compound & symmetry & theory & energy released on reaction with solid S (RPA) [eV per S atom] \\
\hline
Fe$_{5}$Co$_{6}$Ge & #71 & the RPA on a reaction (on r²SCAN's orbitals) & 0.76 \\
Cu$_{7}$Ga & #225 & the RPA on a reaction (on r²SCAN's orbitals) & 1.13 \\
Ni$_{7}$Si & #225 & the RPA on a reaction (on r²SCAN's orbitals) & 0.87 \\
HfMoP & P-62m & the RPA on a reaction (on r²SCAN's orbitals) & 1.82 \\